Simulation summary

crystal	symmetry	functional	remark	result
ScAlNb2Te6	P-1	r²SCAN+rVV10	-	heat of formation -0.7 eV/atom
FeScGaIrO₆	P3m1	DFT-r2SCAN	-	maximum local magnetic moment 3.59 μ_B; magnetization 0.00 T; magnetic energy difference ΔE = E_other − EFM (lowest-energy other order) -270.5 meV per magnetic atom
Mo₃S₇	P1	r²SCAN+rVV10	-	calculated minimum direct band gap 1.45 eV
Ni₂Be₁₇	R3̄m	DFT-r2SCAN	-	heat of formation 0.0 eV/atom
BeSi2O5	Ccc2	DFT-HSE06	-	calculated band gap 7.7 eV
Fr₄SrCdPo₄	I222	r²SCAN+rVV10	-	bulk modulus 14 GPa
Al2VBO6	Pnma	r²SCAN+U	-	heat of formation -3.0 eV/atom
YIn₂N₃	Cmc2₁	DFT-r2SCAN	-	density 6.10 g/cc; E_hull (compound itself excluded from the hull) 83 meV atom⁻¹; cohesive energy (E_coh) 4.52 eV/atom
NiGeWO₆	P3c1	r²SCAN+U	the magnetic order is undecided	total magnetic moment per atom 0.0 μB per atom
ZnAlMoS₄	Imm2	DFT-r2SCAN	-	total magnetic moment per atom 0.0 μB per atom
BiMoO₄	Pna2₁	r²SCAN+U	-	calculated band gap 1.1 eV
MnNH·NH₃	P2₁/c	r²SCAN+U+rVV10	-	maximum local magnetic moment 3.87 μ_B; magnetization 0.00 T; magnetic energy difference ΔE = E_other − EFM (lowest-energy other order) -429 meV per magnetic atom
GaS₂	P4̄m2	r²SCAN+rVV10	-	density 3.27 g/cc; E_hull (compound itself excluded from the hull) 298 meV atom⁻¹; cohesive energy (E_coh) 3.44 eV/atom; DOS at the Fermi level 0.39 per eV per atom
Ta2VO7	C2	r²SCAN+U+rVV10	-	atomic volume 13 A^3/atom
CsNi₃Ag₅	P3	DFT-r2SCAN	-	calculated band gap 0.0 eV
Bi2IrO6	R3	DFT-r2SCAN	with spin-orbit coupling	E_hull (compound itself excluded from the hull) 82 meV atom⁻¹